First-principles data

We ran HSE06 on a (100)-oriented surface of Ag-Zn-Ga compound Ag5Zn2Ga4 (C2/m, monoclinic) (t_film = 9.2 Å) and found that its average DOS within approximately ±0.2 eV of the Fermi level is 0.299 states/eV per atom.
We ran PBEsol on a neutral sodium antisite on the silver site in NaAgF4 (sodium silver fluoride) (I4/mcm, tetragonal) (calculated in a cell of 24 atoms) and found that its theoretical largest energy gap near the Fermi level is 4.163 eV.
We ran PBEsol on Au substituting for Ag in Ca2Pd3AgAs4 (P-4m2) (1 in 4) and found that its average DOS within approximately ±0.4 eV of the Fermi level is 0.349 states/eV per atom.
We ran PET-OMat-S (machine-learned potential) on Sc4CSe3 (I4/mmm) and found that its incompressibility is 83 GPa.
When the Yb-Pd-In compound Yb2Pd2In (P4/mbm, tetragonal) is calculated with r2SCAN-L, the average DOS within approximately ±0.4 eV of the Fermi level is 0.367 states/eV per atom.
We ran PBEsol on a (101)-oriented surface of Ta-Mo compound Ta3Mo4 (I4/mmm, tetragonal) (t_film = 9.5 Å) and found that its workfunction is 3.9 eV.
We ran N12 on substitutional mercury on the scandium site (site 1 of 4) in Sc4HfTiO10 (scandium hafnium titanium oxide) (Cm, monoclinic) (site fraction 1/12) (remark: doubtful: it includes the strain energy of another functional's geometry) and found that its substitution energy is 10.2 eV.
When Mn substituting for Rh in YRhF6 (R-3) (1 in 4) is calculated with r²SCAN, the lattice parameter a is 5.301 Å, the c lattice constant is 14.54 Å, the average bond length at the dopant site (6 nearest neighbors) is 1.928 Å and the ΔV_atom/V_atom is 0.411 %.